First-principles data

Formula; Symmetry; Case; Method; Electron affinity (EA) [eV]
Be1 Br3 Tl1; #12; (001) surface, 16.3 Å film; HISS+SOC; 3.00
Hg1 Mg1 Te2; #156; (11-20) surface, 4.6 Å film; SCAN; 3.42
CaScAuTe3; P21/m; (001) surface, 9.6 Å film; HISS; 3.95
Rb2TeBr6; I4/m; (101) surface, 6.2 Å film; DFT-r2SCAN; 3.80
Ba1 F6 Ni1; #166; (11-20) surface, 11.0 Å film; r²SCAN+rVV10; 7.08
Th2S2SeH2; R-3m; sheet, 2 layers; r²SCAN+D3(BJ); 4.41
Ca1 P2 Zr1; #160; (11-20) surface, 5.7 Å film; DFT-HSE06; 3.66
Al1 Ga1 N2; -; (010) slab, about 8 Å thick; DFT-r2SCAN; 2.65
Hf2 Pt1 S3 Se3; -; ultrathin sheet; HISS; 4.54
CoSb2F12; P-1; sheet, 1 layer; DFT-r2SCAN; 6.37
Si1 Te1; #36; ultrathin sheet, 3 layers; r²SCAN+D4; 3.92
Li1 Na1 Te2 Zn1; #156; (11-20) surface, 8.8 Å film; DFT-PBEsol; 3.10